Simulation summary

## TiSTe [P-3m1, #164], on the lattice of MoSTe
r2SCAN+rVV10 results
net magnetic moment μ: 0.1 μ_B/atom

## CoNiSi [F-43m, #216]
r²SCAN results
net magnetic moment μ: 0.6 μ_B/atom

## CdSnCu₂O₄ [C2, #5]
PBE+D3(BJ) results
net magnetic moment μ: 0.0 μ_B/atom

## Li₂TaOsO₆ [R3, #146], +1.2% biaxial strain in the (0001) plane
PBE results
net magnetic moment μ: 0.3 μ_B/atom

## La2Co2GaB2 [C2/c]
PBE results
net magnetic moment μ: 0.0 μ_B/atom

## Pr₂CdTiO₆ [Fm-3m, #225], on the lattice of Pr2CoTiO6
PBEsol results
remark: doubtful
net magnetic moment μ: 0.4 μ_B/atom

## briartite (Cu₂FeGeS₄), +1.6% uniaxial strain along [001]
PBEsol results
remark: not the ground state
net magnetic moment μ: 0.5 μ_B/atom

## VMoS₂Se₂ [P-6m2, #187], +2.4% biaxial strain in the (0001) plane
PBE results
net magnetic moment μ: 0.2 μ_B/atom

## vanadium(II) oxide [I4/mmm, #139]
rSCAN results
remark: doubtful: the cell isn't fully relaxed
net magnetic moment μ: 0.0 μ_B/atom

## MnGaSe₂Cl [P2/m, #10]
LDA results
remark: not the ground state
net magnetic moment μ: 0.9 μ_B/atom

## manganese aluminum [Pm-3m, #221]
PBEsol results
net magnetic moment μ: 0.9 μ_B/atom

## MnZrO₃ [R-3, #148], on the lattice of MnTiO3
PBE results
net magnetic moment μ: 0.0 μ_B/atom

## Cr2Nb2C3Si [P3m1]
PBEsol results
remark: doubtful
net magnetic moment μ: 0.2 μ_B/atom

## MnNi₂V₃O₉ [Cmc2₁, #36]
r²SCAN results
net magnetic moment μ: 0.8 μ_B/atom

## Mn₂AlSb [P2₁, #4], +1% uniaxial strain along [001]
PBE results
net magnetic moment μ: 1.1 μ_B/atom

## Sr₂MgReO₆ [Fm-3m, #225], at 20 GPa
PBE results
net magnetic moment μ: 0.0 μ_B/atom

## NiAg [Cmmm, #65]
revPBE results
net magnetic moment μ: 0.1 μ_B/atom

## TaV₂MoO₆ [R3, #146], +0.5% uniaxial strain along [0001]
PBEsol results
net magnetic moment μ: 0.3 μ_B/atom

## InVS₂Se₂ [P3m1, #156]
HSE06 results
net magnetic moment μ: 0.1 μ_B/atom

## AgV3O8 [P21/m]
PBE+U results
net magnetic moment μ: 0.0 μ_B/atom

## TaCrN₂ [P3m1, #156]
PBE results
net magnetic moment μ: 0.3 μ_B/atom

## low-temperature Mn₄Al₁₁
LDA results
net magnetic moment μ: 0.1 μ_B/atom

## Mn₂Fe₂PdNi₃ [Pmmm, #47], +0.75% uniaxial strain along [010]
AM05 results
net magnetic moment μ: 1.8 μ_B/atom

## Eu₃Rh₃Sb₄ [I-43d, #220]
PBE+U results
net magnetic moment μ: 0.0 μ_B/atom